Compound; System; Functional; Remark; Log10 of the forward rate constant in s⁻¹ (200 °C); Log10 of the forward rate constant in s⁻¹ (300 °C); Log10 of the forward rate constant in s⁻¹ (400 °C)
reaction Rh(EtCp)(chd)* → Rh(cyclo[CH2CHCHCHCHCH])(EtCp)* + H* on Rh(211) precovered with 7.9 O per nm²; 1.78 nm² cell, chd: 1,3-cyclohexadiene; harmonic transition-state theory on RPBE//rev-vdW-DF2; "the layer rearranges into a higher form than its reference, and a lower one may exist; an adsorbate's ring lies on the surface, and has nearly left its metal; may be too fast, as any rise to the separated fragments isn't counted; the reactant is unbound in this method, so this means little"; -0.7; 1.7; 3.4